Simulation summary

With DFT-PBEsol, we obtain for ZrHf5CN5 (Cm, no. 8) a heat of formation of -1.77 eV per atom. Calculations on the praseodymium iron platinum phosphide Pr2Fe2Pt6P (Amm2, no. 38) with DFT-PBE yield a heat of formation of -0.77 eV per atom.